Relaxed structures from a DFT study of an Al vacancy near the interface of pseudomorphic Al0.25Ga0.75N on GaN(0001)

They can include metastable forms and reference structures, such as a clean host or a free molecule. Learned potentials proposed many of the starting structures, and made any amorphous part.

A periodic cell (Al19Ga140N160, net moment 3 μB), relaxed in r2SCAN:
319
Lattice="12.7344 0 0 0 11.0283 0 0 0 25.7721" pbc="T T T"
N 0.012 1.849 0.711
N 3.198 1.849 0.655
N 9.56 1.846 0.662
N 6.378 1.851 0.705
N 1.604 4.602 0.709
N 4.79 4.603 0.705
N 7.968 4.603 0.71
N 11.156 4.603 0.714
N 0.012 7.361 0.67
N 3.196 7.364 0.707
N 6.377 7.362 0.663
N 9.562 7.364 0.716
N 1.604 10.119 0.711
N 4.784 10.122 0.705
N 7.972 10.121 0.709
N 11.152 10.117 0.715
Ga 1.61 0.932 1.335
Ga 4.781 0.933 1.335
Ga 7.973 0.932 1.338
Ga 11.147 0.931 1.337
Ga 0.012 3.685 1.35
Ga 3.196 3.678 1.335
Ga 6.378 3.685 1.349
Ga 9.561 3.678 1.337
Ga 1.599 6.444 1.337
Ga 4.791 6.445 1.336
Ga 7.963 6.445 1.338
Ga 11.158 6.445 1.341
Ga 0.011 9.194 1.341
Ga 3.195 9.2 1.345
Ga 6.376 9.195 1.334
Ga 9.559 9.2 1.352
N 1.596 0.922 3.29
N 4.776 0.922 3.29
N 7.963 0.922 3.293
N 11.142 0.922 3.293
N 0.002 3.678 3.3
N 3.186 3.675 3.29
N 6.369 3.677 3.299
N 9.552 3.675 3.292
N 1.592 6.436 3.293
N 4.779 6.435 3.291
N 7.959 6.435 3.293
N 11.145 6.436 3.296
N 0.001 9.19 3.295
N 3.186 9.191 3.297
N 6.37 9.189 3.29
N 9.552 9.192 3.303
Ga 0.001 1.838 3.931
Ga 3.185 1.839 3.934
Ga 6.369 1.838 3.932
Ga 9.552 1.839 3.937
Ga 1.594 4.596 3.932
Ga 4.776 4.596 3.932
Ga 7.961 4.596 3.933
Ga 11.142 4.596 3.933
Ga 0 7.353 3.937
Ga 3.186 7.352 3.931
Ga 6.369 7.353 3.935
Ga 9.551 7.352 3.935
Ga 1.593 10.11 3.93
Ga 4.778 10.11 3.93
Ga 7.959 10.11 3.934
Ga 11.144 10.111 3.935
N 3.177 1.831 5.886
N 6.362 1.831 5.886
N 9.543 1.832 5.89
N 12.725 1.831 5.885
N 1.583 4.589 5.887
N 4.769 4.589 5.886
N 7.952 4.589 5.888
N 11.133 4.589 5.888
N 3.178 7.345 5.885
N 6.361 7.344 5.888
N 9.543 7.344 5.891
N 12.725 7.345 5.89
N 1.585 10.101 5.884
N 4.77 10.1 5.884
N 7.952 10.102 5.889
N 11.134 10.103 5.89
Ga 1.581 0.91 6.52
Ga 4.77 0.909 6.521
Ga 7.952 0.91 6.529
Ga 11.133 0.912 6.529
Ga 3.175 3.669 6.523
Ga 6.36 3.668 6.526
Ga 9.541 3.669 6.529
Ga 12.723 3.668 6.525
Ga 1.584 6.428 6.524
Ga 4.768 6.426 6.527
Ga 7.951 6.425 6.531
Ga 11.132 6.425 6.531
Ga 3.176 9.182 6.525
Ga 6.36 9.181 6.529
Ga 9.543 9.181 6.531
Ga 12.726 9.184 6.526
N 1.571 0.902 8.472
N 4.763 0.899 8.471
N 7.947 0.902 8.483
N 11.124 0.905 8.484
N 3.165 3.662 8.476
N 6.353 3.66 8.482
N 9.531 3.663 8.483
N 12.709 3.662 8.481
N 1.575 6.423 8.476
N 4.761 6.418 8.482
N 7.942 6.417 8.486
N 11.122 6.417 8.488
N 3.168 9.174 8.48
N 6.354 9.169 8.483
N 9.535 9.171 8.489
N 12.717 9.177 8.48
Ga 3.167 1.816 9.099
Ga 6.352 1.818 9.117
Ga 9.534 1.827 9.126
Ga 12.717 1.822 9.118
Ga 1.568 4.584 9.106
Ga 4.759 4.579 9.115
Ga 7.942 4.58 9.127
Ga 11.117 4.579 9.13
Ga 3.169 7.335 9.119
Ga 6.352 7.333 9.131
Ga 9.53 7.332 9.133
Ga 12.715 7.338 9.117
Ga 1.575 10.094 9.116
Ga 4.763 10.091 9.118
Ga 7.941 10.092 9.124
Ga 11.126 10.095 9.122
N 3.16 1.804 11.042
N 6.347 1.806 11.068
N 9.528 1.828 11.081
N 12.712 1.816 11.074
N 1.552 4.583 11.056
N 4.748 4.566 11.071
N 7.931 4.574 11.085
N 11.1 4.573 11.091
N 3.164 7.323 11.076
N 6.345 7.319 11.091
N 9.517 7.321 11.094
N 12.705 7.334 11.07
N 1.568 10.088 11.071
N 4.76 10.081 11.07
N 7.934 10.082 11.078
N 11.12 10.092 11.078
Ga 1.573 0.898 11.709
Ga 4.751 0.893 11.706
Ga 7.94 0.893 11.72
Ga 11.116 0.902 11.717
Ga 3.139 3.642 11.662
Ga 6.341 3.64 11.703
Ga 9.507 3.658 11.748
Ga 12.7 3.656 11.702
Ga 1.563 6.417 11.707
Ga 4.75 6.397 11.726
Ga 11.118 6.413 11.724
Ga 3.164 9.168 11.701
Ga 6.344 9.16 11.727
Ga 9.527 9.166 11.71
Ga 12.712 9.171 11.714
Ga 7.928 6.398 11.751
N 4.707 0.905 13.649
N 3.087 3.589 13.598
N 3.16 9.162 13.644
N 1.594 0.911 13.67
N 7.983 0.897 13.662
N 11.087 0.92 13.677
N 6.328 3.618 13.653
N 9.478 3.633 13.736
N 12.68 3.659 13.651
N 1.529 6.435 13.666
N 4.769 6.389 13.702
N 7.889 6.393 13.736
N 11.145 6.427 13.687
N 6.341 9.112 13.687
N 12.711 9.135 13.674
N 9.53 9.154 13.656
Al 3.161 1.816 14.254
Ga 6.343 1.781 14.334
Al 9.52 1.81 14.289
Ga 12.712 1.819 14.285
Ga 4.701 4.48 14.27
Ga 1.548 4.579 14.258
Ga 11.095 4.575 14.306
Ga 3.157 7.328 14.292
Al 6.321 7.308 14.309
Ga 9.521 7.322 14.303
Al 12.708 7.335 14.279
Ga 1.574 10.088 14.285
Ga 4.75 10.089 14.292
Ga 7.937 10.079 14.298
Ga 11.119 10.088 14.287
Ga 7.845 4.534 14.373
N 6.382 1.654 16.193
N 9.552 1.815 16.182
N 3.193 1.876 16.153
N 12.729 1.873 16.244
N 1.54 4.588 16.219
N 6.313 7.31 16.205
N 12.714 7.346 16.176
N 3.141 7.407 16.241
N 8.003 10.017 16.248
N 1.611 10.107 16.244
N 4.71 10.059 16.243
N 11.109 10.078 16.246
N 11.129 4.559 16.268
N 9.539 7.354 16.263
N 7.8 4.534 16.491
Ga 1.606 0.943 16.84
Ga 4.791 0.928 16.811
Ga 7.95 0.881 16.821
Ga 3.2 3.73 16.794
Al 12.723 3.67 16.841
Ga 1.576 6.442 16.846
Ga -0.001 9.184 16.849
Al 3.165 9.2 16.848
Ga 6.342 9.186 16.843
Ga 11.141 0.908 16.85
Ga 9.537 3.605 16.915
Ga 4.712 6.429 16.937
Ga 11.142 6.422 16.864
Ga 7.921 6.496 16.909
Al 9.559 9.169 16.851
N 6.537 4.197 17.124
N 6.529 3.846 18.523
N 0.043 3.693 18.732
N 3.195 9.22 18.742
N 9.58 9.212 18.744
N 1.653 0.964 18.798
N 4.771 0.973 18.782
N 8.042 0.953 18.79
N 11.142 0.952 18.809
N 3.247 3.665 18.762
N 1.58 6.472 18.807
N 7.962 6.515 18.848
N 11.2 6.466 18.82
N 0.021 9.168 18.809
N 6.387 9.187 18.807
N 9.612 3.647 18.851
N 4.836 6.532 18.884
Ga 6.418 1.874 19.275
Ga 4.823 4.655 19.344
Al 9.588 1.842 19.422
Ga 0.03 1.861 19.41
Al 3.22 1.861 19.382
Ga 1.629 4.615 19.396
Ga 11.207 4.61 19.427
Ga 8.071 4.669 19.434
Al 0.023 7.371 19.415
Ga 3.185 7.402 19.435
Al 6.401 7.41 19.448
Ga 9.596 7.399 19.435
Ga 1.613 10.134 19.41
Ga 4.79 10.139 19.401
Ga 7.988 10.129 19.405
Ga 11.164 10.124 19.416
N 3.207 1.866 21.274
N 6.4 1.933 21.274
N 9.583 1.856 21.305
N 4.856 4.594 21.312
N 0.026 7.372 21.303
N 6.401 7.387 21.326
N 0.026 1.897 21.367
N 1.595 4.595 21.354
N 7.963 4.605 21.366
N 11.212 4.598 21.38
N 3.201 7.417 21.385
N 9.583 7.416 21.386
N 1.646 10.115 21.367
N 4.766 10.121 21.361
N 8.015 10.117 21.366
N 11.135 10.11 21.373
Ga 4.805 0.964 21.931
Ga 7.981 0.956 21.945
Ga 3.224 3.692 21.949
Ga 1.627 0.947 21.966
Ga 11.166 0.94 21.978
Al 0.036 3.694 21.975
Al 6.4 3.702 21.953
Ga 9.588 3.684 21.977
Ga 1.608 6.455 21.977
Ga 4.809 6.459 21.956
Ga 7.982 6.47 21.988
Ga 11.179 6.459 21.985
Ga 0.025 9.203 21.977
Al 3.207 9.221 21.976
Ga 6.389 9.219 21.98
Al 9.573 9.219 21.981
N 6.389 3.694 23.845
N 1.649 0.958 23.923
N 4.767 0.965 23.898
N 8.006 0.962 23.908
N 11.129 0.955 23.932
N 0.024 3.692 23.865
N 3.21 3.656 23.908
N 9.572 3.653 23.929
N 1.575 6.468 23.93
N 4.83 6.466 23.916
N 7.945 6.47 23.936
N 11.197 6.47 23.937
N 0.019 9.166 23.932
N 3.203 9.211 23.866
N 6.384 9.171 23.932
N 9.568 9.21 23.871
Ga 0.022 1.858 24.533
Al 3.208 1.857 24.526
Ga 6.385 1.862 24.525
Al 9.566 1.852 24.535
Ga 1.613 4.607 24.53
Ga 4.801 4.609 24.525
Ga 7.974 4.607 24.531
Ga 11.169 4.608 24.535
Al 0.02 7.368 24.547
Ga 3.204 7.373 24.526
Al 6.383 7.369 24.537
Ga 9.57 7.375 24.539
Ga 1.614 10.125 24.532
Ga 4.79 10.133 24.524
Ga 7.979 10.13 24.53
Ga 11.158 10.123 24.537

A periodic cell (Al19Ga140N160, charge +4, net moment 1 μB), relaxed in HSE06:
319
Lattice="12.7344 0 0 0 11.0283 0 0 0 25.7721" pbc="T T T"
N 0.002 1.847 0.723
N 3.188 1.845 0.674
N 9.55 1.846 0.671
N 6.369 1.851 0.715
N 1.593 4.602 0.724
N 4.781 4.601 0.718
N 7.956 4.601 0.716
N 11.144 4.601 0.721
N 0.002 7.36 0.678
N 3.186 7.363 0.724
N 6.369 7.361 0.678
N 9.551 7.362 0.722
N 1.596 10.116 0.722
N 4.776 10.12 0.719
N 7.962 10.12 0.72
N 11.142 10.116 0.723
Ga 1.599 0.929 1.353
Ga 4.773 0.931 1.355
Ga 7.965 0.932 1.355
Ga 11.137 0.93 1.352
Ga 0 3.683 1.366
Ga 3.186 3.677 1.354
Ga 6.369 3.684 1.369
Ga 9.55 3.677 1.352
Ga 1.587 6.445 1.356
Ga 4.782 6.444 1.354
Ga 7.955 6.443 1.354
Ga 11.149 6.444 1.353
Ga 0.001 9.192 1.354
Ga 3.186 9.2 1.367
Ga 6.369 9.195 1.353
Ga 9.551 9.199 1.366
N 1.592 0.924 3.303
N 4.773 0.925 3.305
N 7.957 0.924 3.305
N 11.136 0.924 3.303
N 3.182 3.677 3.304
N 6.364 3.679 3.314
N 9.546 3.677 3.303
N 12.731 3.68 3.311
N 1.587 6.438 3.304
N 4.775 6.436 3.304
N 7.954 6.436 3.304
N 11.141 6.438 3.302
N 3.183 9.195 3.312
N 6.365 9.193 3.304
N 9.546 9.194 3.312
N 12.731 9.192 3.303
Ga 3.181 1.841 3.942
Ga 6.365 1.84 3.943
Ga 9.547 1.841 3.943
Ga 12.73 1.84 3.936
Ga 1.589 4.599 3.936
Ga 4.772 4.599 3.94
Ga 7.957 4.598 3.941
Ga 11.138 4.599 3.936
Ga 3.181 7.354 3.936
Ga 6.365 7.355 3.94
Ga 9.548 7.354 3.937
Ga 12.73 7.355 3.94
Ga 1.587 10.113 3.936
Ga 4.774 10.114 3.939
Ga 7.955 10.114 3.94
Ga 11.14 10.113 3.937
N 3.179 1.836 5.901
N 6.361 1.837 5.906
N 9.542 1.836 5.902
N 12.726 1.837 5.894
N 1.584 4.594 5.894
N 4.77 4.594 5.901
N 7.951 4.593 5.901
N 11.134 4.595 5.895
N 3.177 7.35 5.894
N 6.361 7.351 5.897
N 9.544 7.35 5.896
N 12.726 7.351 5.896
N 1.584 10.108 5.893
N 4.77 10.109 5.9
N 7.953 10.11 5.902
N 11.135 10.108 5.895
Ga 1.581 0.916 6.513
Ga 4.769 0.917 6.523
Ga 7.953 0.917 6.526
Ga 11.136 0.916 6.518
Ga 3.174 3.676 6.515
Ga 6.36 3.675 6.524
Ga 9.545 3.676 6.518
Ga 12.725 3.675 6.516
Ga 1.583 6.432 6.515
Ga 4.768 6.434 6.517
Ga 7.953 6.433 6.518
Ga 11.134 6.431 6.521
Ga 3.174 9.188 6.514
Ga 6.361 9.187 6.518
Ga 9.546 9.186 6.519
Ga 12.726 9.188 6.517
N 1.577 0.912 8.479
N 4.767 0.913 8.501
N 7.948 0.913 8.506
N 11.132 0.911 8.485
N 3.169 3.673 8.482
N 6.356 3.669 8.507
N 9.541 3.672 8.487
N 12.719 3.671 8.485
N 1.579 6.429 8.48
N 4.766 6.432 8.486
N 7.95 6.427 8.486
N 11.13 6.427 8.488
N 3.17 9.185 8.482
N 6.359 9.18 8.487
N 9.542 9.18 8.489
N 12.722 9.185 8.482
Ga 3.161 1.835 9.081
Ga 6.356 1.83 9.102
Ga 9.55 1.837 9.093
Ga 12.722 1.832 9.096
Ga 1.574 4.594 9.093
Ga 4.753 4.597 9.089
Ga 7.957 4.595 9.095
Ga 11.131 4.591 9.104
Ga 3.167 7.346 9.094
Ga 6.361 7.342 9.1
Ga 9.54 7.341 9.107
Ga 12.722 7.347 9.097
Ga 1.577 10.103 9.095
Ga 4.764 10.091 9.088
Ga 7.951 10.092 9.094
Ga 11.134 10.102 9.101
N 3.155 1.831 11.056
N 6.353 1.825 11.144
N 9.55 1.837 11.075
N 12.719 1.828 11.07
N 1.571 4.59 11.065
N 4.745 4.598 11.071
N 7.955 4.592 11.079
N 11.119 4.586 11.082
N 3.164 7.341 11.067
N 6.363 7.336 11.079
N 9.533 7.331 11.088
N 12.717 7.343 11.066
N 1.574 10.102 11.069
N 4.764 10.082 11.07
N 7.949 10.085 11.077
N 11.13 10.099 11.076
Ga 4.713 0.883 11.621
Ga 7.992 0.884 11.631
Ga 6.348 3.716 11.62
Ga 1.567 0.906 11.68
Ga 11.139 0.904 11.686
Ga 3.151 3.667 11.666
Ga 9.538 3.67 11.7
Ga 12.716 3.667 11.672
Ga 1.57 6.426 11.683
Ga 4.756 6.442 11.678
Ga 7.947 6.42 11.711
Ga 11.135 6.425 11.692
Ga 3.156 9.174 11.67
Ga 6.356 9.168 11.685
Ga 9.549 9.167 11.681
Ga 12.721 9.175 11.686
N 3.152 3.626 13.645
N 12.709 3.666 13.638
N 3.166 9.182 13.639
N 1.605 0.926 13.661
N 4.712 0.909 13.666
N 7.987 0.914 13.681
N 11.097 0.92 13.667
N 9.514 3.632 13.706
N 6.331 3.677 13.654
N 1.545 6.441 13.663
N 7.908 6.395 13.725
N 11.158 6.439 13.672
N 4.791 6.452 13.657
N 6.358 9.136 13.676
N 12.722 9.144 13.665
N 9.537 9.164 13.653
Ga 6.345 1.814 13.791
Al 3.15 1.837 14.223
Al 9.557 1.828 14.244
Ga 12.72 1.832 14.245
Ga 4.727 4.597 14.2
Ga 4.758 10.072 14.238
Ga 7.952 10.072 14.249
Ga 7.914 4.541 14.299
Ga 1.561 4.59 14.251
Ga 11.132 4.592 14.258
Ga 3.159 7.344 14.251
Al 6.352 7.33 14.263
Ga 9.54 7.323 14.273
Al 12.721 7.344 14.253
Ga 1.573 10.1 14.256
Ga 11.134 10.089 14.26
N 3.164 1.849 16.142
N 4.527 4.735 16.133
N 9.581 1.834 16.158
N 12.729 1.881 16.221
N 1.53 4.579 16.225
N 11.165 4.579 16.231
N 6.365 7.347 16.18
N 9.528 7.335 16.247
N 12.722 7.347 16.16
N 3.157 7.392 16.226
N 1.613 10.098 16.231
N 4.742 10.069 16.222
N 7.99 10.063 16.229
N 11.105 10.074 16.233
N 7.838 4.473 16.418
Ga 1.536 0.911 16.839
Ga 11.203 0.888 16.845
Ga 3.11 3.659 16.848
Al 12.728 3.678 16.831
Ga 1.565 6.434 16.834
Ga 4.761 6.506 16.849
Al 9.582 9.129 16.837
Al 3.138 9.161 16.828
Ga 12.733 9.167 16.841
Ga 4.432 0.741 16.931
Ga 8.305 0.732 16.948
Ga 9.666 3.621 16.899
Ga 11.156 6.432 16.853
Ga 7.929 6.474 16.913
Ga 6.366 9.176 16.864
N 7.003 3.562 17.043
N 6.822 3.615 18.29
N 0.015 3.678 18.721
N 3.195 9.223 18.716
N 9.566 9.205 18.722
N 8.032 0.925 18.793
N 11.129 0.942 18.791
N 1.643 0.956 18.786
N 4.756 0.967 18.766
N 3.19 3.647 18.79
N 9.619 3.64 18.816
N 1.571 6.463 18.794
N 4.819 6.483 18.795
N 7.948 6.509 18.834
N 11.19 6.463 18.803
N 0.013 9.165 18.794
N 6.373 9.166 18.804
Ga 6.402 1.801 19.344
Ga 0.014 1.856 19.431
Al 3.171 1.861 19.442
Ga 1.542 4.618 19.43
Ga 11.205 4.618 19.444
Ga 8.108 4.694 19.429
Al 0.01 7.372 19.42
Ga 3.15 7.418 19.429
Ga 9.597 7.396 19.445
Ga 1.595 10.125 19.424
Ga 4.78 10.086 19.447
Ga 11.156 10.113 19.427
Al 9.607 1.851 19.453
Ga 4.513 4.774 19.513
Al 6.381 7.375 19.451
Ga 7.986 10.066 19.453
N 3.193 1.854 21.297
N 6.379 1.919 21.267
N 9.565 1.851 21.305
N 7.934 4.592 21.329
N 0.011 7.365 21.296
N 6.373 7.374 21.312
N 0.011 1.888 21.366
N 1.571 4.59 21.364
N 4.813 4.598 21.351
N 11.189 4.592 21.375
N 3.193 7.409 21.363
N 9.563 7.407 21.377
N 1.633 10.106 21.361
N 4.754 10.115 21.366
N 7.999 10.107 21.373
N 11.119 10.103 21.366
Ga 1.602 0.93 22
Ga 4.779 0.949 21.981
Ga 7.98 0.944 21.982
Ga 11.152 0.929 22.003
Al 0.008 3.686 22.002
Ga 3.169 3.666 22.017
Al 6.384 3.696 21.965
Ga 9.57 3.679 21.999
Ga 1.587 6.456 22.001
Ga 4.793 6.486 22.02
Ga 7.963 6.464 22.001
Ga 11.166 6.456 22.005
Ga 0.008 9.192 21.995
Al 3.185 9.213 21.998
Ga 6.377 9.203 22.012
Al 9.567 9.207 22.005
N 6.371 3.688 23.839
N 1.634 0.951 23.933
N 4.755 0.958 23.913
N 7.99 0.957 23.914
N 11.114 0.951 23.936
N 3.191 3.65 23.936
N 0.007 3.687 23.875
N 9.553 3.651 23.928
N 1.565 6.465 23.934
N 4.814 6.464 23.939
N 7.929 6.462 23.93
N 11.183 6.465 23.938
N 0.006 9.163 23.933
N 3.191 9.204 23.871
N 6.372 9.165 23.938
N 9.555 9.205 23.877
Al 3.191 1.847 24.561
Ga 0.006 1.855 24.559
Ga 6.373 1.861 24.552
Al 9.555 1.85 24.556
Ga 1.589 4.607 24.561
Ga 4.79 4.602 24.555
Ga 7.957 4.603 24.552
Ga 11.153 4.605 24.557
Al 0.005 7.365 24.564
Ga 3.185 7.373 24.561
Al 6.375 7.365 24.567
Ga 9.557 7.37 24.558
Ga 1.601 10.117 24.557
Ga 4.776 10.123 24.555
Ga 7.97 10.123 24.555
Ga 11.145 10.117 24.559

A periodic cell (Al19Ga140N160, charge +4, net moment 1 μB), relaxed in HSE06:
319
Lattice="12.7344 0 0 0 11.0283 0 0 0 25.7721" pbc="T T T"
N 3.183 1.848 0.669
N 9.545 1.848 0.669
N 12.731 1.849 0.72
N 6.364 1.852 0.716
N 1.589 4.602 0.717
N 4.777 4.602 0.715
N 7.952 4.602 0.715
N 11.139 4.602 0.717
N 3.182 7.363 0.719
N 6.364 7.362 0.674
N 9.546 7.363 0.719
N 12.731 7.361 0.676
N 1.591 10.118 0.722
N 4.771 10.122 0.718
N 7.957 10.122 0.718
N 11.137 10.118 0.722
Ga 1.595 0.932 1.349
Ga 11.133 0.932 1.349
Ga 3.181 3.679 1.349
Ga 9.546 3.679 1.349
Ga 1.584 6.445 1.349
Ga 4.778 6.444 1.35
Ga 7.95 6.444 1.35
Ga 11.144 6.445 1.349
Ga 6.364 9.195 1.349
Ga 4.767 0.933 1.352
Ga 7.96 0.933 1.352
Ga 6.364 3.685 1.366
Ga 12.731 3.685 1.361
Ga 3.181 9.2 1.363
Ga 9.547 9.2 1.363
Ga 12.731 9.193 1.351
N 1.591 0.925 3.303
N 4.771 0.925 3.306
N 7.956 0.925 3.306
N 11.136 0.925 3.303
N 3.181 3.678 3.304
N 6.364 3.679 3.314
N 9.546 3.678 3.304
N 12.731 3.681 3.309
N 1.586 6.438 3.302
N 4.774 6.437 3.303
N 7.953 6.437 3.303
N 11.141 6.438 3.302
N 3.181 9.194 3.311
N 6.364 9.193 3.303
N 9.546 9.194 3.311
N 12.731 9.192 3.304
Ga 3.18 1.842 3.941
Ga 6.364 1.841 3.941
Ga 9.547 1.842 3.941
Ga 12.731 1.842 3.934
Ga 1.589 4.6 3.935
Ga 4.771 4.599 3.938
Ga 7.956 4.599 3.938
Ga 11.139 4.6 3.935
Ga 3.179 7.354 3.934
Ga 6.364 7.355 3.936
Ga 9.548 7.354 3.934
Ga 12.731 7.355 3.939
Ga 1.587 10.114 3.934
Ga 4.772 10.114 3.937
Ga 7.955 10.114 3.937
Ga 11.14 10.114 3.935
N 3.181 1.836 5.904
N 6.364 1.836 5.908
N 9.546 1.836 5.904
N 12.731 1.838 5.897
N 1.587 4.594 5.896
N 4.773 4.593 5.903
N 7.954 4.593 5.903
N 11.14 4.594 5.896
N 3.179 7.349 5.896
N 9.548 7.349 5.896
N 12.731 7.35 5.9
N 6.364 7.35 5.897
N 1.587 10.108 5.896
N 4.771 10.109 5.902
N 7.956 10.109 5.902
N 11.14 10.109 5.896
Ga 1.585 0.916 6.517
Ga 4.77 0.917 6.523
Ga 7.956 0.917 6.523
Ga 11.142 0.916 6.518
Ga 3.176 3.676 6.516
Ga 6.363 3.675 6.524
Ga 9.55 3.676 6.516
Ga 12.73 3.675 6.521
Ga 1.587 6.431 6.521
Ga 4.771 6.434 6.516
Ga 7.956 6.434 6.516
Ga 11.139 6.431 6.521
Ga 3.176 9.186 6.516
Ga 6.363 9.186 6.515
Ga 9.551 9.186 6.516
Ga 12.73 9.188 6.518
N 1.585 0.912 8.488
N 4.77 0.913 8.508
N 7.956 0.913 8.508
N 11.141 0.912 8.488
N 3.175 3.673 8.487
N 6.363 3.667 8.512
N 9.551 3.673 8.487
N 12.73 3.671 8.495
N 1.587 6.425 8.491
N 4.771 6.43 8.488
N 7.955 6.43 8.488
N 11.139 6.425 8.491
N 3.174 9.18 8.488
N 6.363 9.178 8.487
N 9.552 9.18 8.488
N 12.73 9.184 8.487
Ga 3.167 1.839 9.091
Ga 6.363 1.826 9.099
Ga 9.559 1.839 9.091
Ga 12.73 1.833 9.104
Ga 1.586 4.59 9.109
Ga 4.759 4.596 9.09
Ga 7.967 4.596 9.09
Ga 11.14 4.59 9.11
Ga 3.176 7.341 9.104
Ga 6.363 7.34 9.102
Ga 9.55 7.341 9.104
Ga 12.73 7.346 9.102
Ga 1.584 10.102 9.101
Ga 4.768 10.088 9.087
Ga 7.958 10.089 9.087
Ga 11.142 10.102 9.101
N 3.164 1.842 11.076
N 6.363 1.816 11.149
N 9.562 1.842 11.076
N 12.73 1.831 11.083
N 1.593 4.583 11.093
N 4.758 4.596 11.075
N 7.968 4.596 11.075
N 11.133 4.583 11.093
N 3.18 7.331 11.086
N 6.363 7.333 11.086
N 9.547 7.331 11.086
N 12.73 7.341 11.074
N 1.585 10.102 11.079
N 4.767 10.078 11.069
N 7.959 10.078 11.069
N 11.141 10.102 11.079
Ga 4.715 0.875 11.618
Ga 8.011 0.875 11.618
Ga 6.363 3.711 11.601
Ga 1.577 0.907 11.691
Ga 11.149 0.907 11.691
Ga 3.18 3.675 11.704
Ga 9.546 3.675 11.704
Ga 12.73 3.669 11.692
Ga 1.58 6.423 11.698
Ga 4.769 6.427 11.702
Ga 7.957 6.427 11.702
Ga 11.146 6.423 11.698
Ga 3.165 9.166 11.678
Ga 6.363 9.169 11.68
Ga 9.561 9.167 11.678
Ga 12.73 9.175 11.693
N 6.363 3.651 13.62
N 3.177 9.165 13.648
N 9.549 9.165 13.648
N 1.623 0.93 13.674
N 4.72 0.901 13.664
N 8.006 0.901 13.664
N 11.104 0.93 13.674
Ga 6.363 1.79 13.737
N 3.218 3.646 13.723
N 9.508 3.646 13.723
N 12.73 3.673 13.665
N 1.558 6.435 13.677
N 4.812 6.415 13.709
N 7.914 6.415 13.71
N 11.169 6.435 13.677
N 6.363 9.142 13.666
N 12.73 9.144 13.672
Al 3.173 1.834 14.243
Al 9.554 1.834 14.243
Ga 4.764 10.067 14.242
Ga 7.962 10.068 14.242
Ga 12.73 1.834 14.256
Ga 1.593 4.591 14.281
Ga 4.829 4.57 14.275
Ga 7.897 4.569 14.276
Ga 11.134 4.591 14.281
Ga 3.173 7.327 14.266
Al 6.363 7.347 14.265
Ga 9.554 7.327 14.266
Al 12.731 7.34 14.262
Ga 1.585 10.095 14.263
Ga 11.142 10.095 14.263
N 3.189 1.85 16.153
N 9.538 1.85 16.153
N 12.731 1.883 16.226
N 3.192 7.341 16.236
N 9.535 7.341 16.236
N 12.731 7.332 16.168
N 6.364 7.395 16.168
N 1.623 10.086 16.235
N 4.734 10.057 16.22
N 7.993 10.057 16.22
N 11.104 10.086 16.235
N 1.615 4.558 16.252
N 11.112 4.559 16.253
N 5.128 4.54 16.393
N 7.598 4.541 16.393
Ga 1.535 0.909 16.848
Ga 11.192 0.909 16.849
Al 12.731 3.68 16.844
Al 3.142 9.131 16.838
Al 9.585 9.132 16.838
Ga 12.731 9.163 16.848
Ga 3.21 3.637 16.9
Ga 9.518 3.638 16.901
Ga 1.577 6.422 16.859
Ga 11.15 6.422 16.859
Ga 4.811 6.519 16.886
Ga 7.916 6.519 16.886
Ga 6.364 9.198 16.873
Ga 4.414 0.708 16.954
Ga 8.313 0.708 16.954
N 6.364 4.122 16.996
N 6.364 3.849 18.389
N 12.731 3.691 18.726
N 3.183 9.214 18.72
N 9.544 9.215 18.72
N 1.627 0.957 18.788
N 4.736 0.962 18.776
N 7.992 0.962 18.776
N 11.101 0.957 18.788
N 3.19 3.657 18.809
N 9.537 3.657 18.809
N 1.557 6.467 18.802
N 4.805 6.504 18.807
N 7.923 6.504 18.807
N 11.171 6.468 18.802
N 6.364 9.181 18.805
N 12.731 9.169 18.795
Ga 6.364 1.847 19.332
Al 3.153 1.87 19.447
Al 9.575 1.871 19.447
Ga 12.731 1.867 19.43
Ga 1.564 4.617 19.431
Ga 11.164 4.617 19.431
Ga 4.734 4.666 19.393
Ga 7.993 4.666 19.393
Ga 3.157 7.389 19.438
Al 6.364 7.385 19.448
Ga 9.57 7.389 19.439
Al 12.731 7.37 19.423
Ga 1.587 10.119 19.427
Ga 11.14 10.119 19.427
Ga 4.762 10.083 19.458
Ga 7.965 10.084 19.458
N 3.179 1.856 21.298
N 6.364 1.926 21.26
N 9.549 1.856 21.298
N 4.819 4.594 21.314
N 7.909 4.594 21.314
N 6.364 7.38 21.307
N 12.732 7.368 21.297
N 12.731 1.89 21.363
N 1.558 4.592 21.364
N 11.17 4.593 21.364
N 3.181 7.41 21.369
N 9.547 7.41 21.369
N 1.622 10.108 21.363
N 4.742 10.116 21.372
N 7.986 10.116 21.372
N 11.106 10.108 21.363
Ga 1.591 0.935 21.999
Ga 11.137 0.935 21.999
Ga 4.765 0.953 21.978
Ga 7.963 0.953 21.978
Ga 3.181 3.688 21.985
Al 6.364 3.703 21.967
Ga 9.547 3.688 21.986
Al 12.731 3.691 21.994
Ga 1.577 6.456 21.997
Ga 4.781 6.462 21.991
Ga 7.947 6.462 21.991
Ga 11.151 6.456 21.997
Al 3.174 9.21 22
Ga 6.364 9.202 22.012
Al 9.554 9.21 22
Ga 12.731 9.195 21.994
N 6.364 3.688 23.842
N 1.624 0.953 23.932
N 4.747 0.96 23.911
N 7.981 0.96 23.911
N 11.104 0.953 23.932
N 3.186 3.654 23.919
N 9.542 3.654 23.919
N 12.731 3.69 23.87
N 1.555 6.467 23.932
N 4.807 6.463 23.924
N 7.921 6.462 23.924
N 11.173 6.467 23.932
N 3.182 9.206 23.873
N 6.364 9.167 23.938
N 9.546 9.206 23.873
N 12.731 9.166 23.932
Ga 1.584 4.606 24.549
Ga 4.78 4.605 24.548
Ga 7.949 4.605 24.548
Ga 11.144 4.606 24.549
Al 3.183 1.854 24.551
Ga 6.364 1.863 24.551
Al 9.545 1.854 24.551
Ga 12.731 1.858 24.554
Ga 3.18 7.371 24.552
Al 6.364 7.363 24.558
Ga 9.548 7.371 24.552
Al 12.731 7.366 24.559
Ga 1.593 10.12 24.555
Ga 4.767 10.125 24.552
Ga 7.961 10.125 24.552
Ga 11.136 10.12 24.555
